Formula, Symmetry, Theory, Result, expt.
zinc-blende CdSe, "F-43m, cubic", GGA-PBE, Voigt–Reuss–Hill shear modulus 14.00 GPa; VRH-averaged elastic modulus E 38.05 GPa; C11 55.44 GPa; C12 39.71 GPa; C44 20.59 GPa; Voigt-Reuss-Hill Poisson ratio ν_VRH 0.359, "CdSe (F-43m): Young's modulus = 53 GPa (film, on GaSb (211)B substrate, nanoindentation); CdSe (P63mc): shear modulus = 15.3 GPa, Poisson's ratio = 0.37"
Sr₄Se₃S, "Pm-3m, cubic", PET-OMat-S+D3(BJ) (machine-learned potential), "Voigt–Reuss–Hill shear modulus 30.24 GPa; VRH-averaged elastic modulus E 74.47 GPa; maximum zone-centre phonon frequency ω_max of the modelled cell 169.7 1/cm; energy of mixing ΔE_mix (reference states: SrSe and SrS, both in space group Fm-3m) 10.68 meV/atom; Voigt-Reuss-Hill Poisson ratio ν_VRH 0.231; vL (polycrystal) 4.442 km s⁻¹", -
InAl₂GaAs₃Sb, "Cm, monoclinic", SevenNet-l3i5+D3(BJ) (machine-learned potential), "Voigt–Reuss–Hill shear modulus 24.49 GPa; VRH-averaged elastic modulus E 64.68 GPa; maximum zone-centre phonon frequency ω_max of the modelled cell 346.3 1/cm; energy of mixing ΔE_mix (reference states: InGa₃As₃Sb and InAl₃As₃Sb, both in space group Cm) 9.377 meV/atom; Voigt-Reuss-Hill Poisson ratio ν_VRH 0.321; theoretical Vickers hardness (Hv, empirical model) 3.698 GPa", -
Bi4O4IBr3, Pm, GGA-PBEsol, "Voigt–Reuss–Hill shear modulus 19.29 GPa; VRH-averaged elastic modulus E 48.97 GPa; maximum zone-centre phonon frequency ω_max of the modelled cell 478.7 1/cm; energy of mixing ΔE_mix (reference states: BiOBr and BiOI, both in space group Pnma) 5.734 meV/atom; Voigt-Reuss-Hill Poisson ratio ν_VRH 0.269; vL (polycrystal) 2.791 km s⁻¹", -
GaBNP, "Pmn2₁, orthorhombic", r²SCAN, "Voigt–Reuss–Hill shear modulus 132.1 GPa; VRH-averaged elastic modulus E 316.6 GPa; Voigt-Reuss-Hill Poisson ratio ν_VRH 0.198; theoretical Vickers hardness (Hv, empirical model) 19.95 GPa; vL (polycrystal) 8.883 km s⁻¹; speed of sound (shear waves, polycrystal) 5.449 km s⁻¹", -
HfTa₂C₃, "I4/mmm, tetragonal", PET-OMAD-S (machine-learned potential), Voigt–Reuss–Hill shear modulus 163.1 GPa; VRH-averaged elastic modulus E 410.0 GPa; C11 487.3 GPa; C12 246.6 GPa; C13 105.2 GPa; C33 639.0 GPa, -
RuNiGe₂, "P2₁, monoclinic", MACE-MPA-0 (machine-learned potential), "Voigt–Reuss–Hill shear modulus 61.05 GPa; VRH-averaged elastic modulus E 160.1 GPa; Voigt-Reuss-Hill Poisson ratio ν_VRH 0.311; vL (polycrystal) 4.903 km s⁻¹; speed of sound (shear waves, polycrystal) 2.568 km s⁻¹; elastic-constant Debye temperature TD 357.6 K", -
CuPt-type InAlP₂, -, GGA-PBE, Voigt–Reuss–Hill shear modulus 38.05 GPa; VRH-averaged elastic modulus E 96.63 GPa; C11 127.4 GPa; C12 44.58 GPa; C13 36.67 GPa; C33 138.6 GPa, -